Computed values

tantalum hemicarbide (space group P-3m1, trigonal), Sn diffusing by the vacancy mechanism, on Ta's site, paired with a vacancy of Ta by r2SCAN (remark: not checked against measurements; activation energies built on it missed their lab check) -> E_m in the (001) plane 4.48 eV, upper-bound activation energy for migration in three dimensions 6.63 eV, energy of the highest solute–vacancy exchange transition state above the lowest-energy solute–vacancy pair 4.48 eV
diffusion of the pair of substitutional S and a vacancy on Ru sites along the coincidence interface of RuAl(110) with Ti(0001), matched at 10:18 surface cells, rotated by 5.3°, Ti strained by -2.2% and -4.2% by RPBE (remark: the same calculation in r2SCAN missed its lab check; an idealized interface; metastable, as the host can rebuild around the defect; a path might leave an antisite behind) -> activation energy for migration along [001] 3.28 eV, activation energy for migration along [1-10] 3.28 eV